First-principles data

Si–N bond cleavage by aqueous HF2⁻ in the silicon nitride cluster model Si(NH2)(OH)2-NHSiH3, 3 further explicit waters, etchant at 1 mol/L, associative path by ωB97M-V/SMD//B3LYP-D4 (remark: this method missed its lab check) => third-intermediate (adduct) electronic energy relative to the reactants at infinite separation -70.1 kJ/mol, electronic energy ΔE of transition state 4 (Si–N bond rupture) referenced to the free reactants -57.7 kJ/mol, electronic energy of the product complex relative to the isolated reactants -131.9 kJ/mol
HF2⁻ attack with Si–N bond breaking at the Si(NH2)2-NH site of a Si(NH2)2NH(SiH2NH)2 ring cluster representing silicon nitride in aqueous medium, 3 further explicit waters, etchant at 1 mol/L, associative path by ωB97M-V/SMD//B3LYP-D4 (remark: this method missed its lab check) => third-intermediate (adduct) electronic energy relative to the reactants at infinite separation -72.7 kJ/mol, electronic energy ΔE of transition state 4 (Si–N bond rupture) referenced to the free reactants -63.5 kJ/mol, electronic energy of the product complex relative to the isolated reactants -143.1 kJ/mol
aqueous cleavage of the Si-O bond of Si(OH)3-OAs(OH)2 (a cluster model of arsenic-doped oxide) by HF with H3O⁺, 3 further explicit waters, etchant at 1 mol/L, its parts already together, associative path by ωB97M-V/SMD//B3LYP-D4 (remark: this method missed its lab check) => third-intermediate (adduct) electronic energy relative to the reactants at infinite separation -62.7 kJ/mol, electronic energy ΔE of transition state 4 (Si–O bond rupture) referenced to the free reactants -48.5 kJ/mol, electronic energy of the product complex relative to the isolated reactants -79.6 kJ/mol
aqueous-phase scission of the germanium–oxygen bond in Ge(OH)2F-OGe(OH)3 (a molecular model for GeO2) by HF, 3 further explicit waters, etchant at 1 mol/L, associative path by ωB97M-V/SMD//B3LYP-D4 (remark: this method missed its lab check) => third-intermediate (adduct) electronic energy relative to the reactants at infinite separation -79.7 kJ/mol, electronic energy of the 4th TS (H is transferred) minus the sum of the electronic energies of the isolated reactants -64.6 kJ/mol, IM4 adduct electronic energy relative to the sum of the isolated reactant energies -63.6 kJ/mol, electronic energy of the fifth transition state relative to the separated reactants (H transfer) -53.3 kJ/mol, ΔE_elec(separated reactants → adduct IM5) -58.7 kJ/mol, electronic energy of the sixth transition state relative to the separated reactants (Ge-O breaks) -57.4 kJ/mol
the aqueous cleavage of the Si-N bond of Si(OH)2-NH in the ring Si(OH)2NH(SiH2NH)2 (a cluster model of silicon nitride) by water (helped by H3PO4), 3 further explicit waters, etchant at 1 mol/L, associative path by ωB97M-V/SMD//B3LYP-D4 (remark: this method missed its lab check) => third-intermediate (adduct) electronic energy relative to the reactants at infinite separation -62.8 kJ/mol, electronic energy ΔE of transition state 4 (Si–N bond rupture) referenced to the free reactants -49.9 kJ/mol, electronic energy of the product complex relative to the isolated reactants -108.8 kJ/mol
the aqueous cleavage of the Si-N bond of Si(OSiH3)2(NH2)-NHSiH3 (a cluster model of silicon oxynitride) by HF, 3 further explicit waters, etchant at 1 mol/L, associative path by ωB97M-V/SMD//B3LYP-D4 (remark: this method missed its lab check) => third-intermediate (adduct) electronic energy relative to the reactants at infinite separation -127.2 kJ/mol, electronic energy ΔE of transition state 4 (Si–N bond rupture) referenced to the free reactants -105.5 kJ/mol, electronic energy of the product complex relative to the isolated reactants -139.3 kJ/mol
water attack facilitated by HF(aq) on the SiN_x model cluster Si(NH2)3-N(SiH3)2 with rupture of the Si–N bond, 3 further explicit waters, etchant at 1 mol/L, associative path by ωB97M-V/SMD//B3LYP-D4 (remark: this method missed its lab check) => third-intermediate (adduct) electronic energy relative to the reactants at infinite separation -136.5 kJ/mol, electronic energy of the fourth transition state relative to the separated reactants (Si-O forms) -82.0 kJ/mol, IM4 adduct electronic energy relative to the sum of the isolated reactant energies -93.3 kJ/mol, electronic energy of the fifth transition state relative to the separated reactants (2 H transfers) -77.7 kJ/mol, ΔE_elec(separated reactants → adduct IM5) -165.3 kJ/mol, electronic energy of the sixth transition state relative to the separated reactants (2 H transfers) -78.0 kJ/mol
the aqueous cleavage of the Si-O bond of SiF3-OSi(OH)3 (a cluster model of SiO2) by H3PO4, 3 further explicit waters, etchant at 1 mol/L, associative path by ωB97M-V/SMD//B3LYP-D4 (remark: this method missed its lab check) => third-intermediate (adduct) electronic energy relative to the reactants at infinite separation -59.9 kJ/mol, electronic energy of the 4th TS (H is transferred) minus the sum of the electronic energies of the isolated reactants -38.9 kJ/mol, IM4 adduct electronic energy relative to the sum of the isolated reactant energies -45.4 kJ/mol, electronic energy of TS5 (Si–O bond cleavage) relative to the separated reactants -39.3 kJ/mol, electronic energy of the product complex relative to the isolated reactants -51.0 kJ/mol
SiON wet-etch step in which H3PO4 cleaves the Si-O bond of the model cluster Si(OSiH3)2(NH2)-OSiH3 in water, 3 further explicit waters, etchant at 1 mol/L, associative path by ωB97M-V/SMD//B3LYP-D4 (remark: this method missed its lab check) => third-intermediate (adduct) electronic energy relative to the reactants at infinite separation -68.2 kJ/mol, IM4 adduct electronic energy relative to the sum of the isolated reactant energies -72.3 kJ/mol, electronic energy ΔE of transition state 4 (Si–O bond rupture) referenced to the free reactants -47.8 kJ/mol, electronic energy of the product complex relative to the isolated reactants -86.1 kJ/mol
aqueous hydrolysis of the Si-N bond of Si(NH2)2(OH)-NHSiH3 (Si3N4 cluster model) assisted by F⁻, 3 further explicit waters, etchant at 1 mol/L, associative path by ωB97M-V/SMD//B3LYP-D4 (remark: this method missed its lab check) => third-intermediate (adduct) electronic energy relative to the reactants at infinite separation -29.8 kJ/mol, electronic energy of the 4th TS (H is transferred) minus the sum of the electronic energies of the isolated reactants -24.0 kJ/mol, IM4 adduct electronic energy relative to the sum of the isolated reactant energies -45.5 kJ/mol, electronic energy of TS5 (Si–N bond cleavage) relative to the separated reactants -37.4 kJ/mol, electronic energy of the product complex relative to the isolated reactants -76.9 kJ/mol
aqueous reaction of HF2⁻ and NH4⁺ with Si(NH2)3-N(SiH3)2 (a model cluster for Si3N4) that breaks the Si–N bond, 3 further explicit waters, etchant at 1 mol/L, its parts already together, associative path by ωB97M-V/SMD//B3LYP-D4 (remark: this method missed its lab check) => third-intermediate (adduct) electronic energy relative to the reactants at infinite separation -133.0 kJ/mol, electronic energy of the fourth transition state relative to the separated reactants (Si-N breaks and H transfer) -43.4 kJ/mol, electronic energy of the product complex relative to the isolated reactants -133.0 kJ/mol
aqueous cleavage of the Si-N bond of Si(NH2)3-NHSiH3 (a cluster model of silicon nitride) by water (helped by NH4⁺), 3 further explicit waters, etchant at 1 mol/L, associative path by ωB97M-V/SMD//B3LYP-D4 (remark: this method missed its lab check) => third-intermediate (adduct) electronic energy relative to the reactants at infinite separation -88.5 kJ/mol, electronic energy of the 4th TS (H is transferred) minus the sum of the electronic energies of the isolated reactants -42.4 kJ/mol, IM4 adduct electronic energy relative to the sum of the isolated reactant energies -53.1 kJ/mol, electronic energy of the fifth transition state relative to the separated reactants (H transfer) -37.9 kJ/mol, ΔE_elec(separated reactants → adduct IM5) -64.0 kJ/mol, electronic energy of the sixth transition state relative to the separated reactants (Si-N breaks) -48.1 kJ/mol